DFT results

1. Ga on W's site in free-standing monolayer 2H-WSe2: HSE06 (remark: such values missed their lab check) (-1/0) thermodynamic transition level above the valence band edge 1.16 eV, (-1/0) thermodynamic transition level below the conduction band edge 0.92 eV, (0/-1) transition level referenced to vacuum -4.31 eV
2. zinc blende cadmium sulfide, H interstitial (Hᵢ): DD-RSH-CAM (remark: this method missed its lab check) (-1/+1) thermodynamic transition level above the valence band edge 2.52 eV, (-1/+1) thermodynamic transition level below the conduction band edge 0.16 eV
3. α-silicon nitride, vanadium substituting for Si, 6c Wyckoff site, 4 N neighbors, mean distance 1.74 Å: DD-RSH-CAM (remark: less sure for a partly filled d or f shell; a charge may not be stable; the carriers may be the host's own; this method missed its lab check) (-4/-2) thermodynamic transition level above the valence band edge 7.05 eV, (-4/-2) thermodynamic transition level below the conduction band edge 0.20 eV
4. Ti on Mo's site beside O on S's site in free-standing monolayer 2H-MoS2: r²SCAN+rVV10 with spin–orbit coupling (remark: such values missed their lab check) (0/+1) thermodynamic transition level above the valence band edge -0.25 eV, (0/+1) thermodynamic transition level below the conduction band edge 1.98 eV, (+1/0) transition level referenced to vacuum -6.38 eV, (-1/0) thermodynamic transition level above the valence band edge 0.76 eV, (-1/0) thermodynamic transition level below the conduction band edge 0.97 eV, (0/-1) transition level referenced to vacuum -5.37 eV
5. ordered Hf₀.₅Zr₀.₅O₂ [Pc], Au substituting for Hf (Au_Hf), ordered alloy, ground-state structure in each charge state: r2SCAN (remark: not checked against measurements) (-1/0) thermodynamic transition level above the valence band edge 0.90 eV, shift per unit pressure of the (0/-1) defect level measured from the valence band edge, ET − EV -3 meV/GPa, d[EC − ε(0/-1)]/dP 16 meV/GPa
6. diamond cubic silicon, Co substitutional (Co_Si), spin state with total moment 1 μB for defect charge 0 and 2 μB for defect charge -1: HSE06 (remark: may be a broken-symmetry spin state) (-1/0) thermodynamic transition level above the valence band edge 0.55 eV, (-1/0) thermodynamic transition level below the conduction band edge 0.59 eV; vs measured: Si (Fd-3m): defect level above the valence band 0.39 eV (for Co, acceptor), defect level below the conduction band 0.39 eV (for Co, single acceptor, substitutional Co, n-type, DLTS and Laplace DLTS)
7. InGaZnO4 [P2/m], S on O's site, with its cations ordered, on the O site with 2 Ga + 2 Zn neighbours at a mean 2.03 Å, net spin 1 μB at charge +1 and 0 μB at charge 0, in a metastable form at charge 0: HSE06 (remark: one charge is never the lowest (negative U)) (0/+1) thermodynamic transition level above the valence band edge 0.85 eV, (0/+1) thermodynamic transition level below the conduction band edge 2.17 eV
8. an adatom of Sn on free-standing monolayer 2H-WS2: dielectric-dependent range-separated hybrid r²SCAN (remark: such values missed their lab check) (+1/+2) thermodynamic transition level above the valence band edge 0.12 eV, (+1/+2) thermodynamic transition level below the conduction band edge 2.81 eV, (+2/+1) transition level referenced to vacuum -6.31 eV, (0/+1) thermodynamic transition level above the valence band edge 1.33 eV, (0/+1) thermodynamic transition level below the conduction band edge 1.59 eV, (+1/0) transition level referenced to vacuum -5.10 eV
9. wurtzite GaN [P63mc], interstitial W, net spin 1 μB at charge +5 and 0 μB at charge +4: DD-r²SCAN (remark: an unsure charge correction) (+4/+5) thermodynamic transition level above the valence band edge 0.57 eV, (+4/+5) thermodynamic transition level below the conduction band edge 3.12 eV
10. alpha-gallium oxide [R-3c], Ta interstitial (Taᵢ): HSE06 + a hydrogenic model with r²SCAN's band mass (remark: a lower state may be missing; spin-orbit coupling matters here, and is left out; less sure for a partly filled d or f shell; the host's gap may be too narrow; this method missed its lab check) (+2/+3) thermodynamic transition level above the valence band edge 4.48 eV, (+2/+3) thermodynamic transition level below the conduction band edge 0.16 eV, (+1/+2) thermodynamic transition level above the valence band edge 4.57 eV, (+1/+2) thermodynamic transition level below the conduction band edge 0.07 eV, (0/+1) thermodynamic transition level above the valence band edge 4.62 eV, (0/+1) thermodynamic transition level below the conduction band edge 0.02 eV
11. monoclinic HfO2 [P21/c], interstitial C, net spin 1 μB at charge -3 and 0 μB at charge -4, in a metastable form at charge -3: HSE06 (remark: one charge is never the lowest (negative U); the same atoms are lower as another defect) (-4/-3) thermodynamic transition level above the valence band edge 3.88 eV, (-4/-3) thermodynamic transition level below the conduction band edge 1.84 eV
12. CaF2 [Fm-3m], vanadium (V, which isn't a vacancy) on Ca's site: r²SCAN with HSE06 band edges (remark: less sure for a partly filled d or f shell; a charge may not be stable; the host's gap may be too narrow; this method missed its lab check) (-2/-1) thermodynamic transition level above the valence band edge 9.36 eV, (-2/-1) thermodynamic transition level below the conduction band edge 0.09 eV
13. 4H-silicon carbide, Cd substituting for Si (Cd_Si), at the h site of Si, total magnetic moment 1 μ_B for q = -1 and 0 μ_B for q = -2: r2SCAN (remark: this method missed its lab check) (-2/-1) thermodynamic transition level above the valence band edge 1.15 eV, (-2/-1) thermodynamic transition level below the conduction band edge 1.46 eV
14. zinc-blende InP [F-43m], Ga on P's site, net spin 1 μB at charge -1 and 0 μB at charge -2: r2SCAN (remark: this method missed its lab check) (-2/-1) thermodynamic transition level above the valence band edge 0.87 eV, (-2/-1) thermodynamic transition level below the conduction band edge 0.16 eV
15. 2H-MoSe2 [P63/mmc], interstitial Ta: r²SCAN+rVV10 with HSE06 band edges (remark: a lower state may be missing; spin-orbit coupling matters here, and is left out; less sure for a partly filled d or f shell) (-1/+2) thermodynamic transition level above the valence band edge 1.01 eV, (-1/+2) thermodynamic transition level below the conduction band edge 0.39 eV
16. alpha-quartz silica, H interstitial (Hᵢ), spin state with total moment 0 μB for defect charge +1 and 1 μB for defect charge 0: DD-r²SCAN (remark: one charge is never the lowest (negative U)) (0/+1) thermodynamic transition level above the valence band edge 7.14 eV, (0/+1) thermodynamic transition level below the conduction band edge 3.44 eV
17. free-standing 1T-PtSe₂ monolayer with an Co interstitial inside the layer: dielectric-dependent range-separated hybrid r²SCAN (remark: the same atoms are lower as another defect; such values missed their lab check) (0/+1) thermodynamic transition level above the valence band edge 0.41 eV, (0/+1) thermodynamic transition level below the conduction band edge 2.06 eV, (+1/0) transition level referenced to vacuum -6.03 eV
18. 2V_Se (adjacent, on opposite sides of the layer) in free-standing monolayer 1T-ZrSe₂: dielectric-dependent range-separated hybrid r²SCAN (remark: a shallow level, mostly set by the cell's size; depends on the cell's size; an unsure charge correction; such values missed their lab check) (+1/+2) thermodynamic transition level above the valence band edge 0.96 eV, (+1/+2) thermodynamic transition level below the conduction band edge 0.86 eV, (+2/+1) transition level referenced to vacuum -5.54 eV
19. HfSiO4 [I41/amd], vacancy of Si, net spin 1 μB at charge -3 and 0 μB at charge -4, in a metastable form at charge -4: DD-r²SCAN (remark: one charge is never the lowest (negative U)) (-4/-3) thermodynamic transition level above the valence band edge 3.94 eV, (-4/-3) thermodynamic transition level below the conduction band edge 4.65 eV
20. interstitial Mo in a-SiN:H with 20 at.% H, mean of per-cell minimum-energy sites: r²SCAN+rVV10 on r²SCAN geometries (remark: not checked against measurements; the glass is a bond-switching model) (0/+1) thermodynamic transition level above the valence band edge 2.09 eV
21. zinc blende ZnTe, W interstitial (Wᵢ): r²SCAN+rVV10 with HSE06 band edges (remark: a lower state may be missing; spin-orbit coupling matters here, and is left out; less sure for a partly filled d or f shell; a charge may not be stable; an unsure finite-size correction) (+2/+3) thermodynamic transition level above the valence band edge 0.24 eV, (+2/+3) thermodynamic transition level below the conduction band edge 2.08 eV
22. ferroelectric LiNbO3 [R3c], interstitial Ru: r²SCAN with HSE06 band edges (remark: a lower state may be missing; less sure for a partly filled d or f shell; a charge may not be stable; the host's gap is unsure; the guest may have taken a host atom's site) (+2/+3) thermodynamic transition level above the valence band edge 2.82 eV, (+2/+3) thermodynamic transition level below the conduction band edge 2.21 eV
23. As₂Se₃ (arsenic triselenide) [C2/m], F substituting for Se (F_Se), 4i site, CN = 3 (As), mean d = 2.64 Å: DD-RSH-CAM (remark: this method missed its lab check) (-1/+1) thermodynamic transition level above the valence band edge 0.58 eV, (-1/+1) thermodynamic transition level below the conduction band edge 0.36 eV
24. W_ads on the S surface of free-standing monolayer 2H-WSSe (Janus): rev-vdW-DF2 (remark: the same atoms are lower as another defect; such values missed their lab check) (-2/-1) thermodynamic transition level above the valence band edge 2.25 eV, (-2/-1) thermodynamic transition level below the conduction band edge -0.50 eV, (-1/-2) transition level referenced to vacuum -3.39 eV
25. zinc blende gallium phosphide, Na substituting for Ga (Na_Ga): DD-RSH-CAM (remark: a less sure level) (-1/0) thermodynamic transition level above the valence band edge 0.56 eV, (-1/0) thermodynamic transition level below the conduction band edge 1.75 eV
26. P adatom on free-standing monolayer 2H-MoTe₂: r²SCAN+rVV10 with spin–orbit coupling (remark: such values missed their lab check) (+1/+2) thermodynamic transition level above the valence band edge -0.54 eV, (+1/+2) thermodynamic transition level below the conduction band edge 1.57 eV, (+2/+1) transition level referenced to vacuum -5.48 eV, (0/+1) thermodynamic transition level above the valence band edge -0.11 eV, (0/+1) thermodynamic transition level below the conduction band edge 1.15 eV, (+1/0) transition level referenced to vacuum -5.06 eV
27. hexagonal La2O3 [P-3m1], Mn on La's site, net spin 3 μB at charge +1 and 4 μB at charge 0, in a metastable form at charge +1: r2SCAN (remark: one charge is never the lowest (negative U); may be a broken-symmetry spin state; the host itself traps this carrier about as well; this method missed its lab check) (0/+1) thermodynamic transition level above the valence band edge 0.99 eV, (0/+1) thermodynamic transition level below the conduction band edge 3.24 eV
28. In adatom on a freestanding 1T-phase HfS₂ monolayer: r²SCAN+rVV10 with spin–orbit coupling (remark: a shallow level, mostly set by the cell's size; depends on the cell's size; such values missed their lab check) (0/+1) thermodynamic transition level above the valence band edge 1.33 eV, (0/+1) thermodynamic transition level below the conduction band edge 0.24 eV, (+1/0) transition level referenced to vacuum -5.31 eV
29. bixbyite yttrium oxide, B substituting for O (B_O): r²SCAN with HSE06 band edges (remark: an unsure finite-size correction; a charge may not be stable; the host's gap may be too narrow; the carriers probably lie mostly on the host's atoms) (+3/+4) thermodynamic transition level above the valence band edge 2.61 eV, (+3/+4) thermodynamic transition level below the conduction band edge 3.04 eV
30. Ga_S in free-standing monolayer GaS: r²SCAN+rVV10 with spin–orbit coupling (remark: the same atoms are lower as another defect; such values missed their lab check) (+1/+2) thermodynamic transition level above the valence band edge -0.51 eV, (+1/+2) thermodynamic transition level below the conduction band edge 3.32 eV, (+2/+1) transition level referenced to vacuum -7.00 eV, (0/+1) thermodynamic transition level above the valence band edge 0.52 eV, (0/+1) thermodynamic transition level below the conduction band edge 2.29 eV, (+1/0) transition level referenced to vacuum -5.97 eV
31. an extra Mo atom in amorphous Zn2SiO4, mean over cells' lowest sites: r2SCAN (remark: not checked against measurements; a learned potential made the glass; an electronic state is unsure; a charge between them is left out, as it didn't stay on the guest) (+1/+3) thermodynamic transition level above the valence band edge 1.95 eV
32. alpha-alumina [R-3c], O vacancy (V_O), charge-state-specific ground-state geometry: HSE06 (remark: not checked against measurements) (0/+1) thermodynamic transition level above the valence band edge 4.05 eV, shift per unit pressure of the (+1/0) defect level measured from the valence band edge, ET − EV -12 meV/GPa, d[EC − ε(+1/0)]/dP 63 meV/GPa